According to HISS, TaRuCoMg (space group F-43m) (on the lattice of TaRuCoZn) has a net spin moment of 0.01 μ_B/atom.